Q: What does mBEEF give for HfZrV6Ge4 [#38] (remark: doubtful: the average over energy may be far from the value at the Fermi level itself, and can even change the other way)?
A: The average DOS within approximately ±0.4 eV of the Fermi level is 0.483 states/eV per atom.